{"formula": "InGaZnO4 quenched into the amorphous state at 270 K ps⁻¹", "case": "O atom (bonded to 1 In and 2 Ga; 2.24 Å from the defect) at an O vacancy (charge 0; the missing O was bonded to 1 In, 2 Ga and 1 Zn; nearest metals In at 1.2 Å, Ga at 1.7 Å, Ga at 2.3 Å, Zn at 2.6 Å and In at 3.6 Å)", "xc": "DFT (r2SCAN)", "remark": "not checked against measurements; a learned potential made the glass; with the core hole its sign may differ", "O 1s BE shift (initial state only) vs. mean O BE of the defect-free film [eV]": 0.33, "initial-state ΔBE(O 1s) vs. the same atom without the defect [eV]": 0.43}